First-principles data

Calculations on Hf2PuNa2Se6 (C2/m, no. 12) with r2SCAN+rVV10 yield a largest spin magnetic moment in an atom-centered sphere of 5.00 μB.

With r2SCAN+U, we obtain for CrK2CsO4 (I-42m, no. 121) an enthalpy of formation of -1.97 eV atom⁻¹.

Calculations on Pt12Mg3Ge (P4/mmm, no. 123) with DFT (r2SCAN) yield a reflectivity at 450 nm of 61 %, a reflectivity at 550 nm of 66 %, a reflectivity at 633 nm of 64 % and a reflectivity at 650 nm of 63 %.

Calculations on C10H12MnN6O2Se2 (P21/c) with r2SCAN+rVV10 shifted to the HSE06 gap yield a refractive index n (λ → ∞) of 1.72, an electronic contribution to the dielectric constant of 2.96, a n(589 nm) of 1.75, a Δn (long-wavelength limit) of 0.074, an optical birefringence at 589 nm of 0.090 and a ν_d of 28.

Calculations on YCuAg (C2/m) with DFT (r2SCAN) yield a zz component of the Ag electric-field-gradient tensor in its principal axis system of -4.78 ×10²¹ V/m² and a η of the EFG at Ag of 0.38.

With r2SCAN+U+rVV10, we obtain for C4H6MnO5 (Pna21) a 3d-projected electron count per Mn site in the occupied bands of 5.2, a Mn 3d-band center vs. VBM (occupied states) of -2.12 eV, a 1s-projected electron count per H site in the occupied bands of 0.5, a H 1s-band center vs. VBM (occupied states) of -5.75 eV, a 2p-projected electron count per C site in the occupied bands of 2.3 and a C 2p-band center vs. VBM (occupied states) of -5.83 eV.

Calculations on GaInBa2S5 (Cmc21, no. 36) with r2SCAN+rVV10 yield an a-axis hole effective mass of 0.70 m_0, a hole mass parallel to the c-axis of 2.6 m_0 and a m_h* (∥ b) of 3.3 m_0.

With r2SCAN+rVV10, we obtain for Pt2Y6Te3Se (C2/m, no. 12) a reflection dip wavelength λ_dip of 730 nm and a R at the reflectance dip of 17 %.

With r2SCAN+U, we obtain for Tl2VF5 (C2/c) an electron effective mass along [010] of 14 m_0 and an effective electron mass in the a direction of 15 m_0.

With r2SCAN+rVV10, we obtain for Ag2HgSnSeS3 (Cm) a m_e* of 0.08 m_0.

Calculations on Ga5Ba5Sb (P-6m2, no. 187) with DFT (r2SCAN) yield an elastic tensor component C11 of 65.4 GPa, an elastic tensor component C12 of 19.8 GPa, an elastic tensor component C13 of 14.8 GPa, an elastic tensor component C33 of 70.9 GPa and an elastic tensor component C44 of 19.3 GPa.

Calculations on Tc2BaO8 (C2/m, no. 12) with hybrid DFT (HSE06) yield a computed band gap of 4.58 eV.

With DFT (r2SCAN), we obtain for ZnNiP (F-43m, no. 216) an ε_2 at 0.5 eV excluding the intraband (Drude) term of 20, an ε_2 at 0.75 eV excluding the intraband (Drude) term of 5.6, an ε_2 at 1 eV excluding the intraband (Drude) term of 3.1, an ε_2 at 1.25 eV excluding the intraband (Drude) term of 2.2, an ε_2 at 1.5 eV excluding the intraband (Drude) term of 1.7 and an ε_2 at 2 eV excluding the intraband (Drude) term of 5.6.

Calculations on Y4O4Te3 (Amm2, no. 38) with DFT (r2SCAN) yield a pressure coefficient of the band gap dE_g/dP of 9.5 meV/GPa, a computed dE_g/d ln V of -0.78 eV, a computed dE_g^dir/d ln V of -0.94 eV and a bulk modulus of 82.9 GPa.

Calculations on Zn3Sc (Pnma, no. 62) with DFT (r2SCAN) yield a Sc 3d contribution to N(E_F) in states per eV per Sc atom of 1.00 and a Zn 3d contribution to N(E_F) in states per eV per Zn atom of 0.009.

Calculations on PdNiLaSbAs (P4/nmm, no. 129) with DFT (r2SCAN) yield a 5d-projected electron count per La site in the occupied bands of 2.2, a 4f-projected electron count per La site in the occupied bands of 0.2, a centre of gravity of the occupied La 4f states with respect to the Fermi energy of -1.92 eV, a 3d-projected electron count per Ni site in the occupied bands of 8.9, a centre of gravity of the occupied Ni 3d states with respect to the Fermi energy of -2.23 eV and a 4d-projected electron count per Pd site in the occupied bands of 9.3.

Calculations on GaPd6Ge (I-42m, no. 121) with DFT (r2SCAN) yield an unscreened Drude plasma frequency ħω_p of 3.83 eV, an unscreened plasma energy (minimum over polarisation directions) of 3.04 eV, a −ε′/ε″ (633 nm) of 0.18, a solar absorptance at zero transmittance of 39 %, a visible light transmission (VLT) through a 10 nm film of 20 % and a hyperbolic window width of 0.00 eV.

Calculations on Zn11AuSc (C2/m, no. 12) with DFT (r2SCAN) yield a mean Bader basin volume V_Bader of Sc of 12.9 Å^3, a mean Bader basin volume V_Bader of Au of 21.3 Å^3 and a mean Bader basin volume V_Bader of Zn of 14.8 Å^3.

With DFT (r2SCAN), we obtain for Mn2Co2Ni2InGa (P-4m2) a DOS at E_F of 0.29 per eV per atom.

With DFT (r2SCAN), we obtain for PbLi2KF8 (P-1, no. 2) a 3p-projected electron count per K site in the occupied bands of 6.0, a K 3p-band center vs. VBM (occupied states) of -9.32 eV, a 6s-projected electron count per Pb site in the occupied bands of 0.8, a Pb 6s-band center vs. VBM (occupied states) of -6.44 eV, a 6p-projected electron count per Pb site in the occupied bands of 0.7 and a Pb 6p-band center vs. VBM (occupied states) of -3.28 eV.

Calculations on SrP8N14 (Cmcm) with DFT (r2SCAN) yield a mean Bader basin volume V_Bader of Sr of 17.7 Å^3, a mean Bader basin volume V_Bader of P of 3.4 Å^3 and a mean Bader basin volume V_Bader of N of 15.9 Å^3.

Calculations on Rh2LaSb (Pnma, no. 62) with DFT (r2SCAN) yield an atomic volume of 21.1 Å³/atom.

Calculations on CaKCsBr4 (I4mm, no. 107) with r2SCAN+rVV10 yield an effective hole mass parallel to the ab plane of 5.7 m_0 and a hole mass parallel to the c-axis of 2.5 m_0.

Calculations on Sr6PtZn2 (P21/c) with DFT (r2SCAN) yield an atomic volume of 39.6 Å³/atom.

With r2SCAN shifted to the HSE06 gap, we obtain for AlCuIrNb (F-43m, no. 216) a direct-transition absorption coefficient α(589 nm) of 45 per μm and a η_max of an ideal 0.5 μm thick solar cell (direct transitions only) of 5.9 %.

With DFT (r2SCAN), we obtain for GaTa4Si (P4/mcc, no. 124) a computed band-gap energy (incl. SOC) of 0.00 eV.

With DFT (r2SCAN), we obtain for SnSiF6 (Fm-3m, no. 225) a computed lowest direct bandgap of 5.57 eV and a computed band-gap energy (incl. SOC) of 5.25 eV.

Calculations on FeTl3Cl5 (I422, no. 97) with r2SCAN+U+rVV10 yield a magnitude of the Fe spin magnetic moment with spin-orbit coupling of 3.48 μB.

Calculations on Ga3IrLa2 (Fmmm, no. 69) with DFT (r2SCAN) yield a computed band-gap energy (incl. SOC) of 0.00 eV.

With DFT (r2SCAN), we obtain for Na2CuCO7P (P21/m, no. 11) a m_e* (DOS) of 9.5 m_0, an effective density of states at the conduction band edge at 300 K of 7.3e+20 per cm³, an energy separation to the next conduction band of the same spin of 0.02 eV, an effective mass (holes) of 11 m_0, a valence-band density-of-states effective mass of 15 m_0 and a VB effective density of states at 300 K of 1.5e+21 per cm³.

With DFT (r2SCAN), we obtain for SnNbZr2 (P4/mmm, no. 123) an atomic volume of 21.2 Å³/atom.

With DFT (r2SCAN), we obtain for Ni3Y5 (P63/mcm, no. 193) a mass per unit volume of 5.70 g/cm^3.